DFT results

* HfTi2Cr2N5 (R3m, No. 160), Mo-for-Ti substitution (Mo_Ti) (site 1 of 2), on 1 of 8 sublattice sites: PBEsol a 3.025 Å, c-axis lattice parameter 35.75 Å, average of the 6 shortest interatomic distances from the doping site 2.171 Å, change in cell volume per atom 0.232 %
* Cs2BaCd2S4 (C2/m, No. 12): MS-B86bl (remark: doubtful: it includes the strain energy of another functional's geometry) ΔH_f -1.17 eV atom⁻¹
* Ba3RhC3N3 (P63/m): r2SCAN calculated direct gap E_g,dir 1.157 eV
* FrRuF6 (R-3m, No. 166), (11-20) face, 4.1 Å thick film: r2SCAN+SOC E_vac − E_VBM 7.85 eV
* TlCrOsO6 (P312, No. 149), (11-20) face, 5.1 Å thick film: PBEsol largest atomic spin magnetic moment 0.798 μ_B
* TiGa2 (I41/amd): r2SCAN cell volume per atom 15.4 A^3/atom
* SrAl2Ge2 (Fmmm, No. 69): PET-MAD-S 1.6 (machine-learned potential) (remark: doubtful: it relaxed to a cell whose proportions differ from the given one's by over 8%) modulus of rigidity (Hill average) 19.93 GPa, VRH-averaged elastic modulus E 52.99 GPa, Voigt-Reuss-Hill Poisson ratio ν_VRH 0.330, longitudinal sound velocity v_l (polycrystalline) 4.256 km/s, transverse elastic wave velocity in the polycrystal 2.146 km/s, elastic Debye temperature θ_D 255.6 K
* Cs2KI3, (11-20) film, about 10 Å thick ({110} on the underlying cubic axes), with Na for the outermost Cs: SG4 E_vac − E_VBM 5.29 eV
* Sc2Te3 (scandium sesquitelluride) (Fddd, No. 70), (100) face, 8.1 Å thick film: HSE06 E_vac − E_CBM 4.13 eV
* Mn4GeS8 (R-3m, No. 166), neutral Ge self-interstitial (Ge_i), pure-element reservoirs, 26-atom supercell: MACE-MPA-0 (machine-learned potential) (remark: doubtful: it relaxed to a cell whose proportions differ from the given one's by over 8%) E_form 0.52 eV
* UPTe (I4/mmm), neutral P vacancy, 30-atom cell, from the pure elements: PET-OMat-S (machine-learned potential) E_form 1.46 eV
* Cu2In (Cmcm, No. 63), neutral Cu-site vacancy (V_Cu), in the copper-rich limit, using a cell of 36 atoms: r2SCAN E_form 0.42 eV